Q: What does DFT (PBEsol) give for a Cd<sub>Li</sub> center in antifluorite lithium sulfide (Fm-3m) (site fraction 1/32)?
A: The net spin moment of the cell is 1 μB and the largest spin moment on one atom is 0.170 μB.

Task: estimate the PW91 result for an Au<sub>Ni</sub> center in nickel oxide (R-3m) (site fraction 1/14).
Answer: net spin moment of the cell 1 μB and largest spin moment on one atom 1.363 μB

Task: estimate the DFT (r2SCAN) result for a neutral vacant magnesium site in rhombohedral MgCuO3 (R-3) (supercell of 40 atoms).
Answer: net spin moment of the cell 6 μB and largest spin moment on one atom 0.852 μB

Q: What does DFT (PBEsol) give for a neutral V<sub>In</sub> center in IGZO (R3m) (simulation box of 28 atoms)?
A: The net spin moment of the cell is 3.001 μB and the largest spin moment on one atom is 0.423 μB.

Task: estimate the DFT (PBE) result for a P<sub>O</sub> center in magnesium oxide (R-3m) (-2.4% (111) epitaxial strain, dopant fraction 1/16).
Answer: net spin moment of the cell 1 μB and largest spin moment on one atom 0.306 μB

Task: estimate the r2SCAN+D3(BJ) result for a neutral V<sub>N</sub> center (site 4 of 4) in ordered Ge<sub>1.5</sub>Si<sub>1.5</sub>N<sub>4</sub> (C2) (simulation box of 28 atoms).
Answer: net spin moment of the cell 1 μB and largest spin moment on one atom 0.238 μB

Task: estimate the DFT (PBE) result for a N<sub>O</sub> center (next to 1 Mo) in ordered W<sub>0.5</sub>Mo<sub>0.5</sub>O<sub>3</sub> (P4/n) (dopant: N, 8.33%).
Answer: net spin moment of the cell 0.994 μB and largest spin moment on one atom 0.317 μB

Task: estimate the vdW-DF-C09 result for an Ag<sub>Cd</sub> center in ordered Cd<sub>0.25</sub>Mg<sub>0.75</sub>O (Amm2) (site fraction 1/4).
Answer: net spin moment of the cell 1 μB and largest spin moment on one atom 0.355 μB